reaction Ru(C6H6)(chd)* → Ru(C6H6)* + chd* on Ru(0001) precovered with 5.0 O per nm², 1.59 nm² cell, chd: 1,3-cyclohexadiene by harmonic transition-state theory on RPBE//rev-vdW-DF2 (remark: the path may rise further; only an estimate, as no saddle converged; may be too fast, as any rise to the separated fragments isn't counted; the reactant is unbound in this method, so this means little) -> log₁₀ of the forward rate constant kf (s⁻¹) at 200 °C -1.5, log₁₀ of the forward rate constant kf (s⁻¹) at 300 °C 0.9, log₁₀ of the forward rate constant kf (s⁻¹) at 400 °C 2.5
reaction AlCpCl* → AlCl* + (Cp)* on Al-terminated γ-TiAl(110) by harmonic transition-state theory on r2SCAN+rVV10//rev-vdW-DF2 (remark: the same calculation in rev-vdW-DF2 missed its lab check on barriers; the saddle has no imaginary mode on a rigid slab; the slab's lower magnetic state isn't used) -> log₁₀ of the forward rate constant kf (s⁻¹) at 200 °C 8.1, log₁₀ of the forward rate constant kf (s⁻¹) at 300 °C 8.9, log₁₀ of the forward rate constant kf (s⁻¹) at 400 °C 9.5, lg(k_rev/s⁻¹) at 300 °C, site-normalised, unit coverages 10.6
CHCOH* → CHCO* + H* on Co(0001) by harmonic transition-state theory on rev-vdW-DF2 (remark: this method missed its lab check on barriers) -> log₁₀ of the forward rate constant kf (s⁻¹) at 200 °C 5.1, log₁₀ of the forward rate constant kf (s⁻¹) at 300 °C 6.5, log₁₀ of the forward rate constant kf (s⁻¹) at 400 °C 7.5, lg(k_rev/s⁻¹) at 300 °C, site-normalised, unit coverages 3.0, log10 of the reactive sticking coefficient at 300 °C 0.0
CH2N* → HCN* + H* on Rh(111) by harmonic transition-state theory on RPBE//rev-vdW-DF2 -> log₁₀ of the forward rate constant kf (s⁻¹) at 200 °C 5.4, log₁₀ of the forward rate constant kf (s⁻¹) at 300 °C 6.8, log₁₀ of the forward rate constant kf (s⁻¹) at 400 °C 7.8, lg(k_rev/s⁻¹) at 300 °C, site-normalised, unit coverages 6.7
SiH3N(CH3)2* → N(CH3)2* + SiH3* on Si-terminated CoSi2(111) by harmonic transition-state theory on RPBE//rev-vdW-DF2 (remark: the surface itself rearranges; only an estimate, as no saddle converged) -> log₁₀ of the forward rate constant kf (s⁻¹) at 200 °C 7.2, log₁₀ of the forward rate constant kf (s⁻¹) at 300 °C 8.2, log₁₀ of the forward rate constant kf (s⁻¹) at 400 °C 8.9, lg(k_rev/s⁻¹) at 300 °C, site-normalised, unit coverages 3.4, log10 of the reactive sticking coefficient at 300 °C -11.3
the reaction SiCl2* → SiCl* + Cl* on Si-terminated ZrSi2(021) (axes c < a < b) by harmonic transition-state theory on optB88-vdW//rev-vdW-DF2 (remark: the same calculation in rev-vdW-DF2 missed its lab check on barriers; the saddle is mainly another motion than the bond's breaking) -> log₁₀ of the forward rate constant kf (s⁻¹) at 200 °C 9.5, log₁₀ of the forward rate constant kf (s⁻¹) at 300 °C 10.0, log₁₀ of the forward rate constant kf (s⁻¹) at 400 °C 10.3, lg(k_rev/s⁻¹) at 300 °C, site-normalised, unit coverages 3.4, log10 of the reactive sticking coefficient at 300 °C 0.0
CHC dissociation into CH and atomic C on the Al-terminated (001) surface of θ-CuAl2 by harmonic transition-state theory on RPBE//rev-vdW-DF2 (remark: the surface itself rearranges) -> log₁₀ of the forward rate constant kf (s⁻¹) at 200 °C 3.5, log₁₀ of the forward rate constant kf (s⁻¹) at 300 °C 5.2, log₁₀ of the forward rate constant kf (s⁻¹) at 400 °C 6.4
reaction Ta(N(CH3)2)(NH3)* → Ta(HN(CH3)2)(NH2)* on N-terminated ε-TaN(10-11) by harmonic transition-state theory on rev-vdW-DF2 (remark: this method missed its lab check on barriers) -> log₁₀ of the forward rate constant kf (s⁻¹) at 200 °C 4.3, log₁₀ of the forward rate constant kf (s⁻¹) at 300 °C 5.7, log₁₀ of the forward rate constant kf (s⁻¹) at 400 °C 6.7, common logarithm of the rate constant of the back reaction in s⁻¹ at 300 °C 4.7
dissociation of adsorbed SiHBr3 into SiBr3* and H* on Si-terminated t-WSi2(112) (tetragonal) by harmonic transition-state theory on RPBE//rev-vdW-DF2 (remark: the reactant is unbound in this method, so this means little) -> log₁₀ of the forward rate constant kf (s⁻¹) at 200 °C 7.4, log₁₀ of the forward rate constant kf (s⁻¹) at 300 °C 8.3, log₁₀ of the forward rate constant kf (s⁻¹) at 400 °C 8.9
SiH2Cl2(ads) → SiH2Cl(ads) + Cl(ads) on Si-terminated C54-phase TiSi2(111) by harmonic transition-state theory on optB88-vdW//rev-vdW-DF2 (remark: the same calculation in rev-vdW-DF2 missed its lab check on barriers; only an estimate, as no saddle converged) -> log₁₀ of the forward rate constant kf (s⁻¹) at 200 °C 10.7, log₁₀ of the forward rate constant kf (s⁻¹) at 300 °C 11.0, log₁₀ of the forward rate constant kf (s⁻¹) at 400 °C 11.2, lg(k_rev/s⁻¹) at 300 °C, site-normalised, unit coverages 8.1, log10 of the reactive sticking coefficient at 300 °C -1.7
the reaction ScI3* → ScI2* + I* on Sc/Si-terminated ScSi(010) (axes c < a < b) by harmonic transition-state theory on r2SCAN+rVV10//rev-vdW-DF2 (remark: the same calculation in rev-vdW-DF2 missed its lab check on barriers) -> log₁₀ of the forward rate constant kf (s⁻¹) at 200 °C 5.8, log₁₀ of the forward rate constant kf (s⁻¹) at 300 °C 6.9, log₁₀ of the forward rate constant kf (s⁻¹) at 400 °C 7.8, log10 of the reactive sticking coefficient at 300 °C 0.0
reaction CH3CH(CH2)NCHCHNCH(CH3)CH3(a) → CH3CH(CH3)NCHCHNC(CH2)CH3(a) + H(a) on δ-Ni2Si(100), Ni termination, b < a < c axis convention by harmonic transition-state theory on RPBE//rev-vdW-DF2 -> log₁₀ of the forward rate constant kf (s⁻¹) at 200 °C 2.4, log₁₀ of the forward rate constant kf (s⁻¹) at 300 °C 4.1, log₁₀ of the forward rate constant kf (s⁻¹) at 400 °C 5.4, lg(k_rev/s⁻¹) at 300 °C, site-normalised, unit coverages 3.5